Compound	Space group	Case	Functional	Remark	Result	lab value
wurtzite-stannite copper zinc germanium sulfide	No. 31	iridium-for-zinc substitution (Ir$_{Zn}$), 1 in 4	DSH	-	calculated maximum gap around the Fermi energy 1.266 eV; calculated energy gap between occupied and unoccupied states 1.266 eV; M$_{tot}$ per cell 1 μB; maximum local spin moment 0.564 μB	undoped Cu2ZnGeS4 (orthorhombic, Pmn21): band gap = 2.2 eV
Ca9Sn3O2	P-3m1	-	HSE06	-	calculated maximum gap around the Fermi energy 0.547 eV; calculated energy gap between occupied and unoccupied states 0.547 eV	-
barium carbonate	No. 40	-	optB86b-vdW	-	calculated maximum gap around the Fermi energy 4.316 eV; calculated energy gap between occupied and unoccupied states 4.316 eV	-
CaV2O5	P21/m	P substituting for O (next to 3 V), 1 in 20	HSE06	-	calculated maximum gap around the Fermi energy 1.994 eV; calculated energy gap between occupied and unoccupied states 1.994 eV; M$_{tot}$ per cell 1 μB; maximum local spin moment 0.777 μB	-
Mg$_{3}$ZnSi$_{2}$O$_{8}$	No. 166	sulfur-for-oxygen substitution (S$_{O}$) (3-fold site), 1 in 16	HSE06	-	calculated maximum gap around the Fermi energy 3.640 eV; calculated energy gap between occupied and unoccupied states 3.640 eV	-
NaLaTl$_{2}$I$_{6}$	No. 146	indium-for-thallium substitution (In$_{Tl}$) (site 1 of 2), 12.5% In	r2SCAN	-	calculated maximum gap around the Fermi energy 2.943 eV; calculated energy gap between occupied and unoccupied states 2.943 eV	-
Ca$_{2}$Rh$_{3}$AgO$_{8}$	No. 160	neutral vacant oxygen site (Va$_{O}$) (next to 1 Ca, 3 O and 3 Rh), 56-atom cell	AM05	-	calculated maximum gap around the Fermi energy 0.352 eV; calculated energy gap between occupied and unoccupied states 0.162 eV	-
Ta$_{2}$RuNiSi$_{2}$	No. 160	neutral vacant tantalum site (Va$_{Ta}$) (next to 1 Ni and 3 Ru), 24-atom cell	DD-RSH-CAM	doubtful	calculated maximum gap around the Fermi energy 0.532 eV	-